Simulation summary

According to r2SCAN meta-GGA, Ba2MgO3 [C2/c] has a static permittivity of 18.5.